First-principles data

1. Ba8S7O [P-3m1]: SevenNet-l3i5 (machine-learned potential) K_0 43 GPa
2. SrPdP [P63/mmc, no. 194]: r2SCAN+SOC calculated electronic band gap 0.00 eV
3. ZrAu2Ga [Fm-3m, no. 225], Cd-for-Au substitution, 1 in 16: HSE06 average DOS within approximately ±0.4 eV of the Fermi level 0.296 states/eV per atom
4. SiGe [Pnnm], (100) surface, 11.1 Å film, hydrogen-capped: PBEsol conduction band minimum below the vacuum level 3.73 eV
5. Pd3Au2Al [Cmmm, no. 65]: optB88-vdW (remark: doubtful: it includes the strain energy of another functional's geometry) formation energy per atom -0.45 eV per atom
6. CdI2-type CoBr2: HSE06 largest atomic spin magnetic moment 2.651 μB [experimental value: ordered moment 2.86 μB (for Co, 4.2 K)]
7. Zr7TiN8 [P4/mmm], neutral Zr vacancy (site 2 of 3), 32-atom cell, from the pure elements: LDA (remark: doubtful: it includes the strain energy of another functional's geometry) defect formation enthalpy ΔH_f 4.47 eV
8. MgSc2Pd4Sn [R-3m, no. 166]: r2SCAN volume 17.1 Å3/atom
9. Sr3Pd7Al2 [R-3m, no. 166]: r2SCAN average DOS within approximately ±0.4 eV of the Fermi level 0.369 states/eV per atom
10. Ti6GeSi2 [P31m], neutral Ti vacancy (4-fold site), 54-atom cell: LDA average DOS within approximately ±0.4 eV of the Fermi level 0.813 states/eV per atom
11. Ru8PbB9 [R3m, no. 160], far pair: LDA average DOS within approximately ±0.4 eV of the Fermi level 0.321 states/eV per atom
12. Pd7In3 (010) [C2/m, no. 12], 8.2 Å film: MGGAC electron work function 4.55 eV